Simulation summary

Within GGA-PBEsol, MnGaO<sub>3</sub> [P6<sub>3</sub>/mmc, hexagonal] is found to have a density of states within about 0.2 eV of the Fermi level of 0.252 states/eV per atom, a spin polarisation near the Fermi level of 100 % and a largest spin moment on one atom of 3.580 μB.
ordered Zr<sub>0.5</sub>Ti<sub>0.5</sub>Te<sub>2</sub> [P2/m, monoclinic] (shear strain of +3.6% between the [010] and [100] directions) was studied in HSE06+D3(BJ) (remark: doubtful), where its density of states within about 0.2 eV of the Fermi level equals 0.245 states/eV per atom.
Within HSE, B11 TiAg [P4/nmm] (remark: doubtful) is found to have a density of states within about 0.2 eV of the Fermi level of 0.303 states/eV per atom and a mean Fermi velocity of 4.335 10⁵ m/s.
Within r²SCAN, Ru5Cu3 [P-6m2] (on the lattice of Ru5Pt3) is found to have a density of states within about 0.2 eV of the Fermi level of 0.765 states/eV per atom.
Within r²SCAN, Ta<sub>2</sub>Ga [P6<sub>3</sub>/mmc, hexagonal] is found to have a density of states within about 0.2 eV of the Fermi level of 0.671 states/eV per atom, an elastic constant C11 of 234.2 GPa, an elastic constant C12 of 234.0 GPa, an elastic constant C13 of 100.2 GPa, an elastic constant C33 of 400.1 GPa and an elastic constant C44 of 45.71 GPa.
YSc<sub>2</sub>Ga<sub>2</sub>N<sub>5</sub> [I4/mmm, tetragonal] (lattice fixed to that of YSc<sub>2</sub>In<sub>2</sub>N<sub>5</sub>) was studied in optB86b-vdW, where its density of states within about 0.2 eV of the Fermi level equals 0.057 states/eV per atom.
Au<sub>5</sub>Pt [P4/mmm, tetragonal] was studied in r²SCAN, where its density of states within about 0.2 eV of the Fermi level equals 0.332 states/eV per atom.
Within LDA (VWN), TiPd<sub>5</sub>P [P4/mmm, tetragonal] is found to have a density of states within about 0.2 eV of the Fermi level of 0.590 states/eV per atom.
Within GGA-PBEsol, Li2SnGeAs2 [P1] is found to have a density of states within about 0.2 eV of the Fermi level of 0.279 states/eV per atom.
NbTiSi [P-62m, hexagonal] was studied in GGA-PBEsol, where its density of states within about 0.2 eV of the Fermi level equals 0.827 states/eV per atom, its shear modulus (Hill average) equals 94.21 GPa, its Young's modulus (Hill average) equals 240.8 GPa, its elastic constant C11 equals 303.2 GPa, its elastic constant C12 equals 117.3 GPa and its elastic constant C13 equals 131.4 GPa.
Within LDA (VWN), Au6Cu [P4/mmm] is found to have a density of states within about 0.2 eV of the Fermi level of 0.280 states/eV per atom.
Nb<sub>2</sub>Pd [Fmmm, orthorhombic] ((100)-plane biaxial strain: +0.5%) was studied in r²SCAN, where its density of states within about 0.2 eV of the Fermi level equals 0.690 states/eV per atom, its mean Fermi velocity equals 5.251 10⁵ m/s, its energy relative to the unstrained cell equals 0.469 meV/atom and its mean in-plane stress, positive in tension equals 0.855 GPa.
Ta2PtPd [Cmmm] was studied in GGA-PBEsol, where its density of states within about 0.2 eV of the Fermi level equals 0.641 states/eV per atom, its mean Fermi velocity equals 5.473 10⁵ m/s, its shear modulus (Hill average) equals 107.4 GPa, its Young's modulus (Hill average) equals 281.9 GPa, its Poisson's ratio (Hill average) equals 0.313 and its longitudinal speed of sound in a polycrystal equals 4.760 km/s.
Within r²SCAN, Ti<sub>3</sub>SnC [Pm-3m, cubic] is found to have a density of states within about 0.2 eV of the Fermi level of 1.116 states/eV per atom, a Drude plasma energy (mean over directions) of 2.019 eV and a resistivity times mean free path, ρλ (mean over directions) of 20.22 10⁻¹⁶ Ω m².
MnGa<sub>2</sub>Sn<sub>6</sub> [P-62m, hexagonal] was studied in GGA-PBEsol (remark: not the ground state), where its density of states within about 0.2 eV of the Fermi level equals 0.582 states/eV per atom, its elastic constant C11 equals 49.86 GPa, its elastic constant C12 equals 77.25 GPa, its elastic constant C13 equals 39.02 GPa, its elastic constant C33 equals 65.97 GPa and its elastic constant C44 equals 16.25 GPa.
CuZn<sub>2</sub>Al [I-4m2, tetragonal] was studied in TM, where its density of states within about 0.2 eV of the Fermi level equals 0.318 states/eV per atom and its mean Fermi velocity equals 10.59 10⁵ m/s.
Within r²SCAN, fluorite-type platinum dialuminide (+1.2% [111] uniaxial strain) is found to have a density of states within about 0.2 eV of the Fermi level of 0.379 states/eV per atom, a mean Fermi velocity of 10.33 10⁵ m/s, an energy relative to the unstrained cell of 1.133 meV/atom and a uniaxial stress, positive in tension of 1.703 GPa.
Within GGA-PBEsol, Si<sub>3</sub>CSn<sub>2</sub> [Imm2, orthorhombic] ((100)-plane biaxial strain: +0.75%) is found to have a density of states within about 0.2 eV of the Fermi level of 0.201 states/eV per atom, an energy relative to the unstrained cell of 0.545 meV/atom and a mean in-plane stress, positive in tension of 0.679 GPa.
HfTaNbC<sub>2</sub> [Imm2, orthorhombic] ((001)-plane biaxial strain: -2%) was studied in MS-PBEl, where its density of states within about 0.2 eV of the Fermi level equals 0.274 states/eV per atom.
Within GGA-PBEsol, YAg<sub>2</sub>Al [Fm-3m, cubic] is found to have a density of states within about 0.2 eV of the Fermi level of 0.363 states/eV per atom, a mean Fermi velocity of 6.739 10⁵ m/s, a Drude plasma energy (mean over directions) of 4.929 eV and a resistivity times mean free path, ρλ (mean over directions) of 14.71 10⁻¹⁶ Ω m².
Within rVV10, 3R-NbS2 [R3m] (+3% shear strain between [11-20] and [0001]) is found to have a density of states within about 0.2 eV of the Fermi level of 0.994 states/eV per atom, a mean Fermi velocity of 2.073 10⁵ m/s, an energy relative to the unstrained cell of 0.499 meV/atom and a shear stress of 0.266 GPa.
TiCu [P2<sub>1</sub>/m, monoclinic] (lattice fixed to that of TiPt) was studied in r²SCAN, where its density of states within about 0.2 eV of the Fermi level equals 0.730 states/eV per atom, its mean Fermi velocity equals 3.153 10⁵ m/s, its spin polarisation near the Fermi level equals 26.75 % and its largest spin moment on one atom equals 0.741 μB.
Within mBEEF, ordered Sn<sub>0.5</sub>Ge<sub>0.5</sub> [P6<sub>3</sub>mc, hexagonal] is found to have a density of states within about 0.2 eV of the Fermi level of 0.026 states/eV per atom.
YTiB4 [P6/mmm] (on the lattice of YZrB4) was studied in r²SCAN, where its density of states within about 0.2 eV of the Fermi level equals 0.268 states/eV per atom, its Drude plasma energy (mean over directions) equals 5.056 eV, its Drude plasma energy (in the basal plane) equals 5.267 eV, its Drude plasma energy (along c) equals 4.607 eV, its resistivity times mean free path, ρλ (mean over directions) equals 12.51 10⁻¹⁶ Ω m² and its resistivity times mean free path, ρλ (in the basal plane) equals 11.55 10⁻¹⁶ Ω m².
Within vdW-DF3-opt2, PtLiAgSb [F-43m, cubic] is found to have a density of states within about 0.2 eV of the Fermi level of 0.291 states/eV per atom and a mean Fermi velocity of 8.319 10⁵ m/s.
Within HSE, Ba<sub>2</sub>AuCu [R3m, rhombohedral] (-1.2% [1-100] uniaxial strain) is found to have a density of states within about 0.2 eV of the Fermi level of 0.506 states/eV per atom, a mean Fermi velocity of 3.840 10⁵ m/s, an energy relative to the unstrained cell of 0.673 meV/atom and a uniaxial stress, positive in tension of -0.416 GPa.
VPd2Au [P4/mmm] (+0.75% uniaxial strain along [100]) was studied in TM, where its density of states within about 0.2 eV of the Fermi level equals 0.867 states/eV per atom, its mean Fermi velocity equals 4.121 10⁵ m/s, its energy relative to the unstrained cell equals 0.772 meV/atom and its uniaxial stress, positive in tension equals 1.722 GPa.
LaCu<sub>2</sub>Ga<sub>3</sub> [P6/mmm, hexagonal] ((10-10)-plane biaxial strain: -0.8%) was studied in HISS, where its density of states within about 0.2 eV of the Fermi level equals 0.229 states/eV per atom, its energy relative to the unstrained cell equals 1.261 meV/atom and its mean in-plane stress, positive in tension equals -1.251 GPa.
SrCaCd<sub>2</sub>Sn<sub>2</sub> [P3m1, trigonal] was studied in r²SCAN, where its density of states within about 0.2 eV of the Fermi level equals 0.077 states/eV per atom, its shear modulus (Hill average) equals 31.63 GPa, its Young's modulus (Hill average) equals 76.63 GPa, its elastic constant C11 equals 95.72 GPa, its elastic constant C12 equals 36.58 GPa and its elastic constant C13 equals 22.58 GPa.
IrRh<sub>4</sub>Al<sub>5</sub> [P4/m, tetragonal] was studied in HSE, where its density of states within about 0.2 eV of the Fermi level equals 0.190 states/eV per atom.
Within LAK, Y<sub>2</sub>Ru<sub>3</sub>Ni [R-3m, rhombohedral] is found to have a density of states within about 0.2 eV of the Fermi level of 0.560 states/eV per atom.
Ti<sub>4</sub>CN<sub>3</sub> [P-3m1, trigonal] was studied in DFT-LDA, where its density of states within about 0.2 eV of the Fermi level equals 0.355 states/eV per atom.